dried amorphous SiO2, with strained, exposed Si and 1.4 free OH per nm², reaction Hf(NEtMe)4 → Hf(NEtMe)3* + NEtMe* (with further changes of bonds, opening one of the surface's Si-O bonds; Hf(NEtMe)4 = tetrakis(ethylmethylamido)hafnium), 1.45 nm² cell, gas at 10 Pa / transition-state theory on r2SCAN+rVV10 (remark: this method missed its lab check on sticking probabilities; a higher saddle may lie on the way; an upper limit; no saddle was found; one patch of a glass that a learned potential made; other bonds change too; the slab has a lower form) / log10 of the site-normalised net rate (s⁻¹) at 150 °C, parallel reactions not considered: 4.1 / log10 of the site-normalised net rate (s⁻¹) at 250 °C, parallel reactions not considered: 4.1 / log10 of the site-normalised net rate (s⁻¹) at 350 °C, parallel reactions not considered: 4.0 / log10 of the site-normalised net rate (s⁻¹) at 450 °C, parallel reactions not considered: 4.0